DFT results

compound	space group	theory	E_form [eV per atom]
Cs₂AgIrF₆	Fm3̄m	DFT-r2SCAN	-2.17
Li₂AgCl₃	Fdd2	DFT-r2SCAN	-1.58
La₂Rh₂Sn	P4/mbm	DFT-r2SCAN	-0.84
Zr₅Cr	C2/m	DFT-r2SCAN	0.12